YTa6C3S6 (C2/m), (001) surface, ending in half a plane of Y over 3 S | r²SCAN | outward shift δz of outer Y atoms with respect to mid-slab -0.29 Å
Ag2 Mn1 O8 Sr1 V2 (C2/c), (10-2) slab, terminated by O over O, O and V | r²SCAN+U | outward shift δz of outer O atoms with respect to mid-slab -0.40 Å
beta-V2N (P-31m), (10-10) surface, ending in half a plane of V2N over V2N | r²SCAN | outward shift δz of outer V atoms with respect to mid-slab -0.26 Å | outward shift δz of outer N atoms with respect to mid-slab -0.02 Å
BaLaBS4 (P21/m), (110) surface, ending in B over half a plane of S and S | r²SCAN | outward shift δz of outer B atoms with respect to mid-slab -0.65 Å
Ge4 S1 Te3 (P2/c), (001) slab, terminated by Ge over Ge and Te3S | r²SCAN+rVV10 | outward shift δz of outer Ge atoms with respect to mid-slab -0.32 Å
Ba1 Ge1 O9 Si3 (P-6c2), (11-20) slab, terminated by half a layer of Si2O6 over Si | r²SCAN | outward shift δz of outer Si atoms with respect to mid-slab -0.63 Å
norsethite barium magnesium carbonate (R-3m), (10-14) slab, terminated by O over 2 O | r²SCAN | outward shift δz of outer O atoms with respect to mid-slab -0.08 Å
Y5Rh2In4 (Pbam), (100) surface, ending in Y over In | r²SCAN | outward shift δz of outer Y atoms with respect to mid-slab -0.36 Å
CuAuSeS3 (P21/m), (10-1) surface, ending in Se over 2 S | r²SCAN | outward shift δz of outer Se atoms with respect to mid-slab 0.01 Å
Cr1 S3 Th1 (Pnma), (010) slab, terminated by half a layer of Cr over S | r²SCAN | outward shift δz of outer Cr atoms with respect to mid-slab -1.08 Å
PbSe (Cmcm), (001) surface, ending in half a plane of PbSe over PbSe | r²SCAN+rVV10 | outward shift δz of outer Se atoms with respect to mid-slab -0.07 Å | outward shift δz of outer Pb atoms with respect to mid-slab -0.28 Å
Fe1 Hf1 O6 Sb1 (P42nm), (110) slab, terminated by 3 O over Fe2Hf2Sb2O6 | r²SCAN+U | outward shift δz of outer O atoms with respect to mid-slab 0.02 Å
β-ZnP2 (P21/c), (110) surface, ending in 2 Zn over ZnP | r²SCAN | outward shift δz of outer Zn atoms with respect to mid-slab -0.46 Å
S1 Sc6 Se2 (P21/c), (10-4) slab, terminated by Se over Sc | r²SCAN | outward shift δz of outer Se atoms with respect to mid-slab 0.06 Å
Co3 Ga4 (R-3m), (10-11) slab, terminated by Ga over Co, Ga, Co, Ga and Co | r²SCAN | outward shift δz of outer Ga atoms with respect to mid-slab -0.09 Å
Al4SiO8 (C2/m), (010) surface, ending in Al4SiO8 over Al4SiO8 | r²SCAN | outward shift δz of outer Al atoms with respect to mid-slab -0.18 Å | outward shift δz of outer Si atoms with respect to mid-slab -0.45 Å